When Cu_Mn (site 1 of 2) in tetragonal spinel manganomanganic oxide (1 in every 12 substituted) is calculated with GGA-PBE (remark: not the ground state), the net spin moment of the cell is 46 μB and the largest spin moment on one atom is 3.723 μB.
When a neutral Y vacancy in YAlO3 [Imma] (40-atom cell) is calculated with GGA-PBEsol, the net spin moment of the cell is 3 μB and the largest spin moment on one atom is 0.440 μB.
When SnSiGe2O8 [Immm, No. 71] is calculated with GGA-PBEsol, the bulk modulus is 222 GPa.
When WMoN2 [P63/mmc] is calculated with GGA-PBEsol, the lattice constant a is 2.837 Å and the lattice constant c is 11.37 Å.
When F_O (next to 2 Re) in ReMoO6 [P4mm, No. 99] (4.17% F-doped) is calculated with GGA-PBEsol, the lattice constant a is 5.329 Å, the lattice constant c is 3.824 Å, the mean distance from the doped site to its 2 nearest neighbours is 2.004 Å and the change in volume per atom is 0.580 %.
When Pt_Ru in NbRuAl2 [I-4m2, No. 119] (1 in every 8 substituted) is calculated with GGA-PBEsol, the lattice constant a is 3.913 Å, the lattice constant c is 7.852 Å, the mean distance from the doped site to its 12 nearest neighbours is 2.778 Å and the change in volume per atom is 0.631 %.
When TlIn3N4 [P3m1, No. 156] is calculated with r²SCAN, the theoretical gap between filled and empty levels is 0.000 eV.
We ran LDA on W_In (site 3 of 3) in In3GaO6 [R3, No. 146] (1 in every 12 substituted) and found that its net spin moment of the cell is 1 μB and its largest spin moment on one atom is 0.349 μB.
When Ba2SrPbSn4O12 [I4/mmm] is calculated with GGA-PBE (remark: doubtful), the hole mass (harmonic mean over directions) is 1.089 m_e.
When the (010) surface of Pb2SeTe [Pmc21] (7.5 Å film) is calculated with GGA-PBEsol, the ionization potential is 3.9 eV.
When v_Al^{0} in ThAl4C4 [I4/m, No. 87] (27 atoms/cell) is calculated with r²SCAN, the density of states within about 0.4 eV of the Fermi level is 0.384 states/eV per atom.
When the (010) surface of HfWO4 [Cmmm, No. 65] (6.9 Å thick film) is calculated with WC, the density of states within about 0.2 eV of the Fermi level is 0.579 states/eV per atom.